First-principles data

Q: What does dielectric-dependent range-separated hybrid r2SCAN give for W on Se's site beside a vacancy of Se across the layer in free-standing monolayer 2H-WSe2?
A: The thermodynamically stable charge state with the Fermi level at mid-gap is 0.00 e, the highest stable charge state is 1 e and the minimum stable charge state is -1 e.

Task: estimate the r2SCAN+rVV10 result for In monovacancy in a free-standing InSe monolayer.
Answer: thermodynamically stable charge state with the Fermi level at mid-gap -1 e

Q: What does dielectric-dependent range-separated hybrid r2SCAN give for an adatom of Te on free-standing monolayer 2H-MoS2?
A: The thermodynamically stable charge state with the Fermi level at mid-gap is 0.00 e, the highest stable charge state is 1 e and the minimum stable charge state is 0.00 e.

Task: estimate the HSE06 result for a single-atom Au adsorbate on free-standing penta-PdS2 monolayer.
Answer: thermodynamically stable charge state with the Fermi level at mid-gap 0.00 e, highest stable charge state 1 e and minimum stable charge state -1 e

Task: estimate the r2SCAN+rVV10 result for CN substituting for S in freestanding monolayer 2H-WS2.
Answer: thermodynamically stable charge state with the Fermi level at mid-gap 0.00 e

Q: What does rev-vdW-DF2 give for O2 occupying one selenium site in suspended monolayer GaSe?
A: The thermodynamically stable charge state with the Fermi level at mid-gap is 0.00 e.

Task: estimate the r2SCAN+rVV10 result for Se adsorbed on free-standing single-layer 2H-MoTe2.
Answer: thermodynamically stable charge state with the Fermi level at mid-gap 0.00 e

Task: estimate the dielectric-dependent range-separated hybrid r2SCAN result for C-for-S substitution in a suspended 2H Janus WSSe monolayer (remark: a charge is only barely stable).
Answer: thermodynamically stable charge state with the Fermi level at mid-gap 0.00 e, highest stable charge state 1 e and minimum stable charge state -1 e

Task: estimate the HSE06 result for an adatom of Ge on free-standing monolayer GeS (puckered).
Answer: thermodynamically stable charge state with the Fermi level at mid-gap 0.00 e, highest stable charge state 2 e and minimum stable charge state -1 e

Task: estimate the rev-vdW-DF2 result for a vacancy of Pt beside a vacancy of Se in free-standing monolayer 1T-PtSe2.
Answer: thermodynamically stable charge state with the Fermi level at mid-gap 0.00 e

Task: estimate the dielectric-dependent range-separated hybrid r2SCAN result for Br on N's site in free-standing monolayer h-BN (remark: a further charge may be stable).
Answer: thermodynamically stable charge state with the Fermi level at mid-gap 0.00 e, highest stable charge state 2 e and minimum stable charge state -1 e

Q: What does r2SCAN+rVV10 give for Sb adatom on freestanding monolayer 1T-HfSe2?
A: The thermodynamically stable charge state with the Fermi level at mid-gap is 1 e.

Task: estimate the HSE06 result for an adatom of O on free-standing puckered monolayer GeSe.
Answer: thermodynamically stable charge state with the Fermi level at mid-gap 0.00 e, highest stable charge state 0.00 e and minimum stable charge state -2 e

Task: estimate the rev-vdW-DF2 result for a vacancy of Cl in free-standing monolayer ZrNCl (β).
Answer: thermodynamically stable charge state with the Fermi level at mid-gap 1 e

Q: What does HSE06 give for Cu_Ga defect in a free-standing GaS monolayer (remark: a charge is only barely stable)?
A: The thermodynamically stable charge state with the Fermi level at mid-gap is 0.00 e, the highest stable charge state is 1 e and the minimum stable charge state is -2 e.

Q: What does rev-vdW-DF2 give for hydrogen ad-atom on a free-standing GaTe sheet one layer thick?
A: The thermodynamically stable charge state with the Fermi level at mid-gap is 1 e.